First-principles data

CH2 adsorbed on Ru(0001), with a full layer of H in fcc hollows, coverage 0.99 per nm², intact by vdW-DF2 (remark: a bond of the surface opens) -> shortest bond from adsorbate C to surface H 1.09 Å